- SnSi3O8 (space group C2), at 10 GPa: GGA-PBE calculated smallest direct gap 3.219 eV
- Zn₂Cd₂SeTe₃ (space group R3m, No. 160), -3.6% biaxial strain in the (0001) plane: r2SCANh calculated smallest direct gap 1.266 eV
- Li₂TaVN₄ (space group C2/m, No. 12), on the lattice of Li2TaNbN4: GGA-PBE (remark: doubtful: the gap is so narrow that the bands may be crossed or inverted) calculated smallest direct gap 0.275 eV
- TlGaZr₂O₆ (space group Amm2, No. 38): HSE06@PBE calculated smallest direct gap 3.656 eV
- HfSi5C6 (space group P3m1): HSE06 calculated smallest direct gap 1.955 eV
- PbMgSeTe (space group P3m1), at 1.5 GPa: GGA-PBEsol calculated smallest direct gap 1.177 eV
- Mg₄SSeTe₂ (space group P4̄2m, No. 111): HSE06@PBE calculated smallest direct gap 2.638 eV
- α-gallium sesquioxide (space group R3̄c, No. 167), -2% uniaxial strain along [0001]: GLLB-SC calculated smallest direct gap 5.086 eV [experimental value: unstrained Ga2O3 (α (corundum), R-3c): smallest direct gap = 5.3 eV]
- Ge₂SSe, 2D form: HSE06@PBE calculated smallest direct gap 1.545 eV
- baddeleyite-type TiO2 (space group P21/c): HSEsol calculated smallest direct gap 3.895 eV [experimental value: TiO2 (anatase, I41/amd): smallest direct gap = 3.5 eV]
- GeSnO₄ (space group C2, No. 5): mBJ calculated smallest direct gap 4.663 eV
- greenockite (cadmium monosulfide): GGA-PBE calculated smallest direct gap 1.104 eV [experimental value: band gap = 2.53 eV (298 K)]
- wurtzite aluminum monophosphide (space group P6₃mc, No. 186), -1.2% biaxial strain in the (11-20) plane: PBE0@PBE calculated smallest direct gap 3.788 eV [experimental value: unstrained AlP (zincblende, F-43m): smallest direct gap = 3.63 eV (4 K, optical)]
- rock-salt magnesium monoxide, +2.4% biaxial strain in the (001) plane, other dimensions held: GW (G₀W₀@PBEsol) calculated smallest direct gap 6.347 eV [experimental value: unstrained MgO (rock-salt, Fm-3m): band gap = 7.8 eV (approximate)]
- GeSi₇ (space group Pmm2, No. 25), at 4 GPa: HSE06@PBE calculated smallest direct gap 1.143 eV
- HgNbSeS₂, 2D form: HSE06@PBE calculated smallest direct gap 2.328 eV